orthorhombic As2Ga5P2Sb (space group Imm2)
functional: PBEsol
remark: without LO-TO splitting
highest-frequency Γ mode without LO–TO splitting: 358 1/cm

tetragonal AgBiOSe (space group P4/nmm), (110)-plane biaxial strain: -3%
functional: PBEsol
remark: without LO-TO splitting
highest-frequency Γ mode without LO–TO splitting: 437 1/cm

cubic AuCa2Pd (space group Fm-3m), (110)-plane biaxial strain: +1%
functional: PET-OMat-S (machine-learned potential)
remark: without LO-TO splitting
highest-frequency Γ mode without LO–TO splitting: 202 1/cm

trigonal In3Rh2 (space group P-3m1), at 16 GPa
functional: HSE03
remark: without LO-TO splitting
highest-frequency Γ mode without LO–TO splitting: 242 1/cm

monoclinic CaMo2O5 (space group P2_1/m), (100)-plane biaxial strain: +3%
functional: r²SCAN
remark: without LO-TO splitting
highest-frequency Γ mode without LO–TO splitting: 836 1/cm

rhombohedral Hg5S2SeTe2 (space group R3m)
functional: PET-OMat-S (machine-learned potential)
remark: without LO-TO splitting
highest-frequency Γ mode without LO–TO splitting: 248 1/cm

monoclinic Cl2K3N4Na (space group Cm)
functional: PBEsol
remark: without LO-TO splitting
highest-frequency Γ mode without LO–TO splitting: 1892 1/cm

orthorhombic O6P2Pd (space group Pmna), uniaxially strained by +3% along [100]
functional: PBEsol
remark: without LO-TO splitting
highest-frequency Γ mode without LO–TO splitting: 1160 1/cm

Ca2AgInTe4 (space group I-42m)
functional: LDA
remark: without LO-TO splitting
highest-frequency Γ mode without LO–TO splitting: 213 1/cm

cubic BaMgSr (space group F-43m)
functional: PET-MAD-S 1.6 (machine-learned potential)
remark: without LO-TO splitting
highest-frequency Γ mode without LO–TO splitting: 146 1/cm

trigonal Cd2OS (space group P3m1)
functional: optPBE-vdW
remark: without LO-TO splitting
highest-frequency Γ mode without LO–TO splitting: 392 1/cm

orthorhombic BeSe3TeZn3 (space group Pmm2)
functional: PET-OMAD-S (machine-learned potential)
remark: without LO-TO splitting
highest-frequency Γ mode without LO–TO splitting: 484 1/cm

Rb3LaCl6 (space group R-3)
functional: HSE06
remark: without LO-TO splitting
highest-frequency Γ mode without LO–TO splitting: 246 1/cm

Ag2O3 (space group Fdd2)
functional: HSE06
remark: without LO-TO splitting
highest-frequency Γ mode without LO–TO splitting: 605 1/cm

Rb2LiRhBr6 (space group P-3m1), +1% uniaxial strain along [11-20]
functional: PBEsol
remark: without LO-TO splitting
highest-frequency Γ mode without LO–TO splitting: 291 1/cm

CdP2Si chalcopyrite
functional: N12
remark: without LO-TO splitting
highest-frequency Γ mode without LO–TO splitting: 488 1/cm

monoclinic AgAuIn2Zr8 (space group C2/m), (001)-plane biaxial strain: +2%
functional: PBEsol
remark: without LO-TO splitting
highest-frequency Γ mode without LO–TO splitting: 210 1/cm

cubic Al2CaLa (space group Fm-3m)
functional: LDA
remark: without LO-TO splitting
highest-frequency Γ mode without LO–TO splitting: 228 1/cm

ReFeB2 (space group Amm2)
functional: r²SCAN
remark: without LO-TO splitting
highest-frequency Γ mode without LO–TO splitting: 741 1/cm

orthorhombic AsMn5 (space group Cmmm), in the Co5As lattice
functional: PBEsol
remark: doubtful; without LO-TO splitting
highest-frequency Γ mode without LO–TO splitting: 323 1/cm

trigonal F6LiRu (space group P312), +3% biaxial (11-20) strain at constant perpendicular cell length
functional: CHGNet 0.3.0 (machine-learned potential)
remark: without LO-TO splitting
highest-frequency Γ mode without LO–TO splitting: 591 1/cm

cubic AuCdGaY (space group F-43m)
functional: r²SCAN
remark: without LO-TO splitting
highest-frequency Γ mode without LO–TO splitting: 166 1/cm

HfZrTi2As2 (space group I4mm), at 10 GPa
functional: MACE-MPA-0 (machine-learned potential)
remark: without LO-TO splitting
highest-frequency Γ mode without LO–TO splitting: 343 1/cm

rhombohedral InO2Rb (space group R-3m)
functional: SevenNet-0 (machine-learned potential)
remark: without LO-TO splitting
highest-frequency Γ mode without LO–TO splitting: 434 1/cm

CaFeRuGe2 (space group I-4m2)
functional: PBEsol
remark: without LO-TO splitting
highest-frequency Γ mode without LO–TO splitting: 288 1/cm

L12 TiAl3 (space group Pm-3m)
functional: r²SCAN
remark: without LO-TO splitting
highest-frequency Γ mode without LO–TO splitting: 360 1/cm

monoclinic BaPb4SrTe6 (space group C2/m)
functional: PBEsol
remark: without LO-TO splitting
highest-frequency Γ mode without LO–TO splitting: 147 1/cm

rhombohedral BaIn4O9Sr2 (space group R32)
functional: PBEsol
remark: without LO-TO splitting
highest-frequency Γ mode without LO–TO splitting: 649 1/cm

orthorhombic RbTe (space group Pbam)
functional: PBEsol
remark: without LO-TO splitting
highest-frequency Γ mode without LO–TO splitting: 157 1/cm

AgAuSn8 (space group C222)
functional: PBEsol
remark: without LO-TO splitting
highest-frequency Γ mode without LO–TO splitting: 148 1/cm

tetragonal CuNiRh (space group P4mm)
functional: r²SCAN
remark: without LO-TO splitting
highest-frequency Γ mode without LO–TO splitting: 274 1/cm

Al2B2AsBi3 (space group C2)
functional: SevenNet-0 (machine-learned potential)
remark: without LO-TO splitting
highest-frequency Γ mode without LO–TO splitting: 572 1/cm